hybrid DFT (HSE06) gives an O vacancy (charge +1; the missing O was bonded to 2 Ga and 2 Zn; nearest metals Ga at 1.8 Å, Zn at 2.0 Å, Zn at 2.2 Å, Ga at 2.3 Å and Ga at 3.2 Å) in a-Ga-Zn-O (cation ratio Ga:Zn = 5:1) (remark: not checked against measurements; a learned potential made the glass) a relative energy E_rel (zero at the mean of the two neighboring charge states, positive for a never-stable form) of 0.84 eV.